Crystal & Space group & System & Theory & Lattice constant a [Å] & Lattice constant b [Å] & Lattice constant c [Å] & Mean distance from the doped site to its 3 nearest neighbours [Å] & Change in volume per atom [%] \\
\hline
orthorhombic LiTaO$_3$ & Cmcm & N atom occupying an O lattice site (next to 2 Li and 1 Ta), site fraction 1/18 & DFT (PBEsol) & 6.592 & 7.561 & 5.638 & 1.967 & 0.557 \\